Q: What does PBEsol give for Hf2CrN in P63/mmc (remark: not the ground state)?
A: The second-order elastic constant C13 is 69.94 GPa, the second-order elastic constant C33 is 290.1 GPa, the second-order elastic constant C44 is 75.51 GPa, the maximum atom-resolved spin moment is 2.066 μB, the Voigt-Reuss-Hill Poisson ratio ν_VRH is 0.251 and the longitudinal sound velocity vl (polycrystalline) is 4.838 km/s.

Task: estimate the HSE06 result for TiPt2Cu in I4/mmm.
Answer: second-order elastic constant C13 183.5 GPa, second-order elastic constant C33 317.5 GPa, second-order elastic constant C44 120.7 GPa, Voigt-Reuss-Hill Poisson ratio ν_VRH 0.310, longitudinal sound velocity vl (polycrystalline) 4.931 km/s and vt (polycrystal) 2.585 km/s

Task: estimate the PBEsol result for CsBaSb in P4/nmm.
Answer: second-order elastic constant C13 10.30 GPa, second-order elastic constant C33 23.63 GPa, second-order elastic constant C44 2.90 GPa, Voigt-Reuss-Hill Poisson ratio ν_VRH 0.325, longitudinal sound velocity vl (polycrystalline) 2.121 km/s and vt (polycrystal) 1.081 km/s

Q: What does HSE06 give for CaPt2Sn in P4/mmm?
A: The second-order elastic constant C13 is 102.4 GPa, the second-order elastic constant C33 is 135.5 GPa, the second-order elastic constant C44 is 30.47 GPa, the Voigt-Reuss-Hill Poisson ratio ν_VRH is 0.399, the longitudinal sound velocity vl (polycrystalline) is 3.494 km/s and the vt (polycrystal) is 1.430 km/s.